Calculations on a 2D slab of titanium(IV) sulfide (TiS2) with PBE yield a VBM depth below vacuum of 5.75 eV. Calculations on a 2D slab of In4TeSeS2 (+2% uniaxial strain in its plane, at right angles to a shortest lattice vector, other dimensions held) with HSE06@PBE (remark: doubtful) yield a VBM depth below vacuum of 6.33 eV. Calculations on a sheet of Bi2Te3 with r2SCAN yield a VBM depth below vacuum of 5.48 eV. With PW91, we obtain for a sheet of TiSnS4 (+2.4% biaxial strain in its plane) a VBM depth below vacuum of 6.64 eV. With PBEsol, we obtain for a 2D slab of SnCdSSe (-0.8% biaxial strain in its plane) a VBM depth below vacuum of 4.19 eV. Calculations on a 2D slab of ordered SnS0.5Te0.5 (+4% biaxial strain in its plane) with HSE06@PBE yield a VBM depth below vacuum of 4.59 eV. With PBE, we obtain for a sheet of ZrSe2 a VBM depth below vacuum of 5.52 eV. With r2SCAN, we obtain for a sheet of W2S3Se (remark: doubtful) a VBM depth below vacuum of 5.91 eV. Calculations on a 2D slab of germanium carbide (GeC) (-0.8% uniaxial strain along a shortest lattice vector) with PBE+D3 yield a VBM depth below vacuum of 4.45 eV. Calculations on a 2D slab of Bi2Te2Se (+3% biaxial strain in its plane) with PBE (remark: doubtful) yield a VBM depth below vacuum of 6.05 eV. Calculations on a 2D slab of Al4TeSe2S (+1% uniaxial strain in its plane, at right angles to a shortest lattice vector) with PBE0@PBE (remark: doubtful) yield a VBM depth below vacuum of 6.09 eV. Calculations on a 2D slab of ordered PtS0.5Se1.5 (on the lattice of Ge2SSe3) with PBE (remark: doubtful) yield a VBM depth below vacuum of 5.30 eV. Calculations on a 2D slab of Bi3SbTe6 with HSE06@PBE yield a VBM depth below vacuum of 5.53 eV. With HSE06@PBE, we obtain for a 2D slab of ordered GaSe0.5S0.5 (remark: doubtful) a VBM depth below vacuum of 6.71 eV. With PBEsol, we obtain for a sheet of HfZrS4 (-1% biaxial strain in its plane) a VBM depth below vacuum of 6.26 eV. With PBEsol, we obtain for a 2D slab of SnGeSb4Te8 (+2% uniaxial strain along a shortest lattice vector) a VBM depth below vacuum of 4.78 eV. With LDA, we obtain for a 2D slab of HfSeTe (remark: doubtful) a VBM depth below vacuum of 5.52 eV. With PBE, we obtain for a 2D slab of CdMnCl4 a VBM depth below vacuum of 6.51 eV. With HSE06@PBE, we obtain for a 2D slab of ordered In0.75Ga0.25Se (+2.4% uniaxial strain in its plane, at right angles to a shortest lattice vector) (remark: doubtful) a VBM depth below vacuum of 6.34 eV. With r2SCAN, we obtain for a sheet of CoNiO4 a VBM depth below vacuum of 8.29 eV. Calculations on a 2D slab of indium monosulfide (InS) (+2.4% biaxial strain in its plane) with PBEsol yield a VBM depth below vacuum of 6.26 eV. Calculations on a 2D slab of ordered WS0.5Se1.5 (+1% uniaxial strain in its plane, at right angles to a shortest lattice vector) with PBE (remark: doubtful) yield a VBM depth below vacuum of 5.08 eV. Calculations on a 2D slab of TiSnF8 with PBEsol yield a VBM depth below vacuum of 10.39 eV. With HSE06, we obtain for a 2D slab of B2PN (+1.6% uniaxial strain along a shortest lattice vector) a VBM depth below vacuum of 5.71 eV. Calculations on a 2D slab of ordered W0.5Mo0.5S2 (+0.75% biaxial strain in its plane) with HSE06 yield a VBM depth below vacuum of 6.25 eV. Calculations on a 2D slab of gallium(II) selenide (GaSe) with optB88-vdW yield a VBM depth below vacuum of 6.06 eV. Calculations on a 2D slab of CrFeBr6 with PBE yield a VBM depth below vacuum of 6.51 eV. With PBEsol, we obtain for a sheet of ZrHf3S8 a VBM depth below vacuum of 6.41 eV. With PBE, we obtain for a 2D slab of BiSbSeTe2 (remark: doubtful) a VBM depth below vacuum of 5.22 eV. Calculations on a 2D slab of BiSb3Se6 with optB88-vdW yield a VBM depth below vacuum of 5.93 eV. With HSE06@PBE, we obtain for a 2D slab of tungsten disulphide (WS2) (+3% biaxial strain in its plane) a VBM depth below vacuum of 5.74 eV. With r2SCAN, we obtain for a 2D slab of lead(II) selenide (PbSe) (+1.2% biaxial strain in its plane) a VBM depth below vacuum of 4.76 eV.